{"compound": "hydrogen-occupied oxygen vacancy (one H) in amorphous SnO₂", "system": "site-averaged", "method": "r2SCAN meta-GGA", "remark": "a learned potential made the glass; not checked against measurements", "reaction energy per H of filling the vacancy from H2 gas (negative if favourable) (charge 0 when empty and +1 when filled, Fermi level at the conduction band minimum) [eV]": -0.75, "reaction energy per H of filling the vacancy from H2 gas (negative if favourable) (charge +2 when empty and +1 when filled, Fermi level at the conduction band minimum) [eV]": 0.47}